{"formula": "Ga3Al2Sb5", "sg": "I-4m2", "xc": "PBEsol+D3(BJ)+SOC", "average volume per atom [Å³/atom]": 27.9}
{"formula": "Mg2SiGeO6", "sg": "R3", "xc": "rigid-ion Morse (force field)", "Voigt–Reuss–Hill shear modulus [GPa]": 88.37, "polycrystalline Young's modulus (Hill) [GPa]": 230.2, "highest phonon frequency at q = 0 for the cell used in the calculation [1/cm]": 892.4, "Poisson's ratio from the Hill-averaged bulk and shear moduli": 0.302, "polycrystalline longitudinal elastic wave velocity vl [km/s]": 8.563, "transverse wave speed cT in a polycrystalline solid [km/s]": 4.559}
{"formula": "RbLiGeF6", "sg": "P312", "xc": "DFT-PBEsol", "elastic tensor component C33 [GPa]": 45.20, "elastic tensor component C44 [GPa]": 14.07, "Poisson's ratio from the Hill-averaged bulk and shear moduli": 0.293, "polycrystalline longitudinal elastic wave velocity vl [km/s]": 3.725, "transverse wave speed cT in a polycrystalline solid [km/s]": 2.015, "elastic Debye temperature θD [K]": 268.2}
{"formula": "tetragonal lanthanum oxyfluoride", "sg": "P4/nmm", "xc": "DFT-r2SCAN", "lattice constant a [angstrom]": 4.077, "unit-cell parameter c [angstrom]": 5.826, "mass per unit volume [g/cc]": 5.965, "mean nearest-neighbour (NN) spacing [angstrom]": 2.472, "mean interatomic distance between lanthanum and its 8 nearest neighbouring atoms [angstrom]": 2.511, "experiment": "a = 4.091, c = 5.837 Å (tetragonal, powder, phase in 20% SrO/LaF3 catalyst, XRD); LaOF (phase not stated): density = 6.02 g/cm³"}
{"formula": "ordered Cd0.5Zn0.5S", "sg": "R3m", "xc": "B3PW91", "theoretical band gap Eg [eV]": 2.71}
{"formula": "ordered Ba0.375Sr0.625Sn2", "sg": "Pm", "xc": "DFT-PBEsol", "mean interatomic distance between barium and its 9 nearest neighbouring atoms [angstrom]": 3.504, "mean interatomic distance between strontium and its 9 nearest neighbouring atoms [angstrom]": 3.492}
{"formula": "VZnSe2", "sg": "P-4m2", "case": "constrained to the VMnSe2 lattice", "xc": "rVV10", "net spin moment [Bohr magnetons per atom]": 0.00}
{"formula": "Y2IrAgC", "sg": "P4/mmm", "xc": "DFT-r2SCAN", "ρ0 × λ (∥ c) [10⁻¹⁶ Ω m²]": 17.82}